compound & symmetry & system & method & remark & result \\
\hline
silver(I) tungstate & Pnnm & $\mathrm{V_{Ag}}$ center, atomic position 4e: 0, 0, 0.28 & r2SCAN with HSE06 band edges & further charges may be stable & unpaired-electron count n$_{unp}$ at a net charge of 0 1; unpaired-electron count n$_{unp}$ at a net charge of -1 0.00 \\
In$_{2}$Nb$_{3}$F$_{9}$ & C2/m & (001)-oriented surface, outermost layer 2 In, subsurface 5 F & DFT-r2SCAN & - & In surface-atom displacement along the outward normal, referenced to the slab center -0.22 Å \\
CeCuSb$_{2}$ & P4/nmm & (101)-oriented surface, outermost layer Sb, subsurface CuSb & DFT-r2SCAN & - & sphere-integrated magnetic moment of the topmost cerium atoms 1.04 μ_B \\
Tb2S3 & Pnma & interstitial Li & r2SCAN with HSE06 band edges & Its formation energy is below zero at every Fermi level, so either the crystal takes up this defect in bulk, or a competing phase that would limit it isn't listed; 4f levels left out & E(+/0) - E$_{VBM}$ 1.30 eV; E$_{CBM}$ - E(+/0) 0.02 eV \\
Dy$_{3}$CuGeSe$_{7}$ & P6$_{3}$ & $\mathrm{V_{Cu}}$ center & r2SCAN with HSE06 band edges & further charges may be stable & unpaired-electron count n$_{unp}$ at a net charge of 0 1; unpaired-electron count n$_{unp}$ at a net charge of -1 0.00 \\
Ba2SrIrO6 & C2/m & (11-1) surface, ending in O over 2 Ba and, on the other side, ending in O over SrIrO2 & DFT-r2SCAN & - & mean surface energy γ 0.96 J m⁻²; E − E$_{VBM}$ of occupied surface states 0.18 eV; mean tensile surface stress τ (in-plane average) 0.5 N/m \\
Ti$_{3}$O$_{2}$ & R-3c & (10-11)-oriented surface, outermost layer Ti, subsurface O, Ti and O & DFT-r2SCAN & - & electron work function 2.87 eV \\
barium yttrium tantalate & I4/m & $\mathrm{Mg_{Y}}$ center, defect formation energy minimized over growth conditions & r2SCAN with HSE06 band edges & - & formation energy (charge -1, Fermi level at VBM) 2.06 eV \\